| crystal | symmetry | system | theory | remark | result |
|---|---|---|---|---|---|
| orthorhombic Li₉BiSb₂ | Immm | (001) biaxial strain, ε = -1.5% | r2SCAN | - | mh* (harmonic average over directions) 0.285 m_0; ΔE vs. the undeformed cell 2.352 meV/atom; avg. in-plane stress (+ = tension) -1.448 GPa |
| trigonal CsCaBiBr₆ | P3̄1m | - | r2SCAN | doubtful | mh* (harmonic average over directions) 1.759 m_0 |